DFT results

## the aqueous half-reaction [Au(OH)2(H2O)2]⁺ + 2 H⁺ + 2 e⁻ ⇌ [Au(H2O)2]⁺ + 2 H2O
ωB97M-V/C-PCM//B3LYP-D4 with no outer waters results
remark: the same calculation in ωB97M-V/SMD missed its lab check
E⁰ vs. standard hydrogen electrode: 1.55 V

## aqueous half-reaction [VOCl2(OH)(H2O)2] + e⁻ ⇌ [VOCl2(OH)(H2O)]⁻ + H2O
r²SCAN-D4/SMD//B3LYP-D4 with no outer waters and a literature proton hydration energy results
remark: the same calculation in ωB97M-V/SMD missed its lab check; the method's mean absolute error on like measurements is 0.26 V
E⁰ vs. standard hydrogen electrode: 0.57 V

## aqueous half-reaction [VO2Cl2(OH)]²⁻ + H⁺ + e⁻ ⇌ [VOCl2(OH)2]²⁻
ωB97M-V/SMD//B3LYP-D4 with no outer waters results
remark: this method missed its lab check; the method's mean absolute error on like measurements is 0.49 V
E⁰ vs. standard hydrogen electrode: 0.99 V

## aqueous half-reaction [MoOF3(HF)(H2O)] + H⁺ + e⁻ ⇌ [MoF4(H2O)2]
r²SCAN-D4/SMD//B3LYP-D4 with no outer waters results
remark: the same calculation in ωB97M-V/SMD missed its lab check; the method's mean absolute error on like measurements is 0.26 V; a structure keeps a stray imaginary mode
E⁰ vs. standard hydrogen electrode: 0.02 V

## aqueous half-reaction [RuO2(OH)(H2O)2]⁺ + H2O + 2 e⁻ ⇌ [Ru(OH)5(H2O)]⁻
ωB97M-V/C-PCM//B3LYP-D4 with no outer waters and a literature proton hydration energy results
remark: the same calculation in ωB97M-V/SMD missed its lab check; a closed shell was kept, though an open one is lower
E⁰ vs. standard hydrogen electrode: 1.31 V

## the aqueous half-reaction [FeCl2(H2O)4]⁺ + e⁻ ⇌ [FeCl2(H2O)4]
ωB97M-V/SMD//B3LYP-D4 with 12 explicit outer waters results
remark: the method's mean absolute error on like measurements is 0.19 V
E⁰ vs. standard hydrogen electrode: 1.14 V

## aqueous half-reaction [Cu(CHO2)(H2O)5]⁺ + e⁻ ⇌ [Cu(CHO2)(H2O)2] + 3 H2O, ligand, in any protonation state: formate
PBE0-D3(BJ)/SMD//B3LYP-D4 with no outer waters and a literature proton hydration energy results
remark: the same calculation in ωB97M-V/SMD missed its lab check; the method's mean absolute error on like measurements is 0.38 V
E⁰ vs. standard hydrogen electrode: 0.40 V

## the aqueous half-reaction [Cu(C10H12N2O8)]²⁻ + H2O + e⁻ ⇌ [Cu(C10H12N2O8)(H2O)]³⁻, ligand, in any protonation state: ethylenediaminetetraacetate
LC-ωPBE-D3(BJ)/SMD//B3LYP-D4 with no outer waters and a literature proton hydration energy results
remark: the same calculation in ωB97M-V/SMD missed its lab check; the method's mean absolute error on like measurements is 0.44 V
E⁰ vs. standard hydrogen electrode: -0.90 V

## the aqueous half-reaction [RuO4(OH)]⁻ + H⁺ + e⁻ ⇌ [RuO4]⁻ + H2O
r²SCAN-D4/SMD//B3LYP-D4 with no outer waters results
remark: the same calculation in ωB97M-V/SMD missed its lab check; the method's mean absolute error on like measurements is 0.26 V
E⁰ vs. standard hydrogen electrode: 1.97 V

## aqueous half-reaction [Fe(NH3)2(H2O)4]³⁺ + e⁻ ⇌ [Fe(NH3)2(H2O)4]²⁺
r²SCAN-D4/SMD//B3LYP-D4 with 12 explicit outer waters results
remark: the method's mean absolute error on like measurements is 0.30 V
E⁰ vs. standard hydrogen electrode: 0.25 V

## the aqueous half-reaction [RuF2(H2O)4]²⁺ + e⁻ ⇌ [RuF2(H2O)4]⁺
ωB97M-V/SMD//B3LYP-D4 with 12 explicit outer waters results
remark: the method's mean absolute error on like measurements is 0.19 V; a structure keeps a stray imaginary mode
E⁰ vs. standard hydrogen electrode: 1.48 V

## aqueous half-reaction [WO(OH)2(H2O)3]⁺ + e⁻ ⇌ [W(OH)4(H2O)2]
ωB97M-V/SMD//B3LYP-D4 with no outer waters and a literature proton hydration energy results
remark: this method missed its lab check; the method's mean absolute error on like measurements is 0.49 V
E⁰ vs. standard hydrogen electrode: -0.71 V

## aqueous half-reaction [MoOF2(OH)3]²⁻ + H⁺ + e⁻ ⇌ [MoF2(OH)4]²⁻
ωB97M-V/C-PCM//B3LYP-D4 with no outer waters results
remark: the same calculation in ωB97M-V/SMD missed its lab check
E⁰ vs. standard hydrogen electrode: -0.31 V

## aqueous half-reaction [SnF3(OH)3]²⁻ + 2 H⁺ + 2 e⁻ ⇌ [SnF3(OH)]²⁻ + 2 H2O
PBE0-D3(BJ)/SMD//B3LYP-D4 with 12 explicit outer waters results
remark: the method's mean absolute error on like measurements is 0.19 V
E⁰ vs. standard hydrogen electrode: 0.14 V

## aqueous-phase cathodic half-reaction [V(OH)₂(H₂O)₄]⁺ + H⁺ + e⁻ → [V(OH)(H₂O)₅]⁺
LC-ωPBE-D3(BJ)/SMD//B3LYP-D4 with no outer waters results
remark: the same calculation in ωB97M-V/SMD missed its lab check; the method's mean absolute error on like measurements is 0.44 V
E⁰ vs. standard hydrogen electrode: -0.25 V

## aqueous half-reaction [SnF(H2O)5]³⁺ + 2 e⁻ ⇌ [SnF(H2O)3]⁺ + 2 H2O
ωB97M-V/C-PCM//B3LYP-D4 with no outer waters and a literature proton hydration energy results
remark: the same calculation in ωB97M-V/SMD missed its lab check
E⁰ vs. standard hydrogen electrode: 1.69 V

## aqueous half-reaction [Cu(C6H5N3)(H2O)5]²⁺ + e⁻ ⇌ [Cu(C6H5N3)(H2O)2]⁺ + 3 H2O, ligand, in any protonation state: benzotriazole
ωB97M-V/SMD//B3LYP-D4 with no outer waters and a literature proton hydration energy results
remark: this method missed its lab check; the method's mean absolute error on like measurements is 0.49 V; a structure keeps a stray imaginary mode
E⁰ vs. standard hydrogen electrode: 0.88 V

## aqueous half-reaction [MoOF3(OH)(H2O)]⁻ + H⁺ + e⁻ ⇌ [MoF3(OH)2(H2O)]⁻
LC-ωPBE-D3(BJ)/SMD//B3LYP-D4 with no outer waters results
remark: the same calculation in ωB97M-V/SMD missed its lab check; the method's mean absolute error on like measurements is 0.44 V
E⁰ vs. standard hydrogen electrode: -0.29 V

## aqueous half-reaction [Cu(C3H10N2)(H2O)3]²⁺ + e⁻ ⇌ [Cu(C3H10N2)(H2O)]⁺ + 2 H2O, ligand, in any protonation state: 1,3-diaminopropane
ωB97M-V/SMD//B3LYP-D4 with 12 explicit outer waters results
remark: the method's mean absolute error on like measurements is 0.19 V
E⁰ vs. standard hydrogen electrode: -0.16 V

## aqueous half-reaction [RuO2(OH)(H2O)2]⁺ + H2O + 2 H⁺ + 2 e⁻ ⇌ [Ru(OH)3(H2O)3]⁺
ωB97M-V/SMD//B3LYP-D4 with 12 explicit outer waters results
remark: the method's mean absolute error on like measurements is 0.19 V; a closed shell was kept, though an open one is lower
E⁰ vs. standard hydrogen electrode: 1.51 V

## aqueous half-reaction [SbOF2(OH)3]²⁻ + 2 H⁺ + 2 e⁻ ⇌ [SbF2(OH)3]²⁻ + H2O
ωB97M-V/SMD//B3LYP-D4 with no outer waters results
remark: this method missed its lab check; the method's mean absolute error on like measurements is 0.49 V
E⁰ vs. standard hydrogen electrode: 0.43 V

## aqueous half-reaction [MoO2Cl2(OH)(H2O)]⁻ + e⁻ ⇌ [MoO2Cl2(OH)]²⁻ + H2O
LC-ωPBE-D3(BJ)/SMD//B3LYP-D4 with no outer waters and a literature proton hydration energy results
remark: the same calculation in ωB97M-V/SMD missed its lab check; the method's mean absolute error on like measurements is 0.44 V
E⁰ vs. standard hydrogen electrode: -0.18 V

## aqueous half-reaction [RuO2F2(H2O)2] + 2 e⁻ ⇌ [RuF2(OH)4]²⁻
PBE0-D3(BJ)/SMD//B3LYP-D4 with 12 explicit outer waters results
remark: the method's mean absolute error on like measurements is 0.19 V
E⁰ vs. standard hydrogen electrode: 1.02 V

## aqueous half-reaction [MoO3(OH)]⁻ + 2 H2O + e⁻ ⇌ [MoO(OH)5]²⁻
ωB97M-V/SMD//B3LYP-D4 with no outer waters and a literature proton hydration energy results
remark: this method missed its lab check; the method's mean absolute error on like measurements is 0.49 V
E⁰ vs. standard hydrogen electrode: -1.35 V